Task: estimate the r²SCAN result for orthorhombic perovskite GdRuO3.
Answer: ΔE to next VB (same spin) 0.00 eV